First-principles data

| Formula | Functional | Remark | Thermochemical threshold at 0 K [eV] |
|---|---|---|---|
| gas-phase electron-impact dissociative ionization Al(O$_{2}$CH)$_{2}$ + e⁻ → O$_{2}$CH⁺ (rearranged) + Al(O$_{2}$CH) + 2e⁻ | PBE0-D3(BJ)//ωB97X-D3(BJ) | not checked against measurements | 11.48 |
| gas-phase dissociative ionization e⁻ + PH2Ph → PH2 + Ph⁺ + 2 e⁻ | CCSD(T)//ωB97X-D3(BJ) | not checked against measurements | 11.74 |